Calculated properties

## Ba3TaN3 (Cmcm)
HSE06 results
me*: 0.48 m₀

## Ca4GeS5 (I4)
r2SCAN results
remark: doubtful
me*: 0.46 m₀

## CsMgBi (P4/nmm)
TM results
me*: 0.28 m₀

## WMoSe2Te2 (Cm), two-dimensional crystal, 1-layer-thick film
r²SCAN-L results
me*: 0.52 m₀

## Zr3S2Se4 (R3)
r2SCAN results
me*: 0.58 m₀

## Sc2SiO5 (I41/amd)
mBJ results
me*: 0.97 m₀

## CdAt2 (R-3m), two-dimensional crystal, 4-layer stack
PBEsol+D3 results
me*: 0.13 m₀

## Al3PAs2 (Cmc21)
r2SCAN results
remark: doubtful
me*: 0.31 m₀

## HfTiSnS6 (Cm)
rev-vdW-DF2 results
me*: 0.67 m₀

## Sc2BiSbO8 (Cmmm)
HSE06 results
me*: 0.33 m₀

## SrBe2P2 (I4/mmm)
LAK results
me*: 0.58 m₀

## KZrSe2F (P21/m)
HISS results
remark: doubtful
me*: 0.71 m₀

## FeC6Sn2N6 (P-3), two-dimensional crystal, 2-layer stack
r²SCAN+D3(BJ) results
me*: 1.81 m₀

## ZrSHBr (R3m)
r²SCAN+D3(BJ)-ATM results
me*: 0.95 m₀

## Sr2Sn2Se3S (Cm)
AM05 results
me*: 0.20 m₀

## Po2SO3 (Pn-3m)
PBEsol results
me*: 0.12 m₀

## BeTlSbCl6 (P3), sheet, 2 layers
HSE12s results
me*: 6.22 m₀

## Pd2PtZn2O8 (C2/m)
r2SCAN results
me*: 1.08 m₀

## BaSr3Sb2O (I4mm)
LDA results
me*: 0.15 m₀

## LaBi2Sc3O9 (Cm)
r2SCAN results
me*: 1.00 m₀

## Au2BrI (P42cm)
TASK results
me*: 0.55 m₀

## Zn5STe4 (Imm2)
LDA results
me*: 0.08 m₀

## Mg2CdZnO4 (I-42m)
r2SCAN results
me*: 0.27 m₀

## NaSnF2Br (P21/m)
LDA results
me*: 0.73 m₀